Simulation summary

Crystal & Symmetry & System & Functional & Total magnetization of the cell [μ_B] & Maximum site-projected spin moment [μ_B] \\
\hline
orthorhombic K$_{2}$PdS$_{2}$ (potassium palladium sulfide) & Immm, no. 71 & Sb replacing Pd, 1-in-7 replacement & mBEEF & 1 & 0.219 \\
monoclinic Cu$_{2}$CrGaO$_{4}$ (copper chromium gallium oxide) & C2/m, no. 12 & Cd replacing Cu, 1-in-8 replacement & r2SCAN+rVV10 & 0.969 & 2.559 \\
orthorhombic CsAlSe$_{2}$ (cesium aluminum selenide) & Ama2, no. 40 & Pb replacing Al, 1-in-8 replacement & DFT-PBEsol & 1 & 0.193 \\
monoclinic lanthanum tantalate & - & Sr replacing La, 1-in-4 replacement & DFT (r2SCAN) & 1 & 0.497 \\
stannite Cu2ZnSiTe4 & I-42m & Nb substituting for Zn, 1 in 4 & MS-PBEl & 0.940 & 0.743 \\
Mg2Zn5FeSe4Te4 & P3m1 & far pair & r2SCAN+rVV10 & 8 & 3.454 \\
tetragonal RaHN & I4mm, no. 107 & neutral missing Ra atom, calculated in a cell of 24 atoms & DFT (r2SCAN) & 1.999 & 0.263 \\
monoclinic YScNb$_{2}$O$_{8}$ (yttrium scandium niobium oxide) & C2, no. 5 & Cl replacing O (site 4 of 4), 1-in-16 replacement & SOGGA11 & 1 & 0.586 \\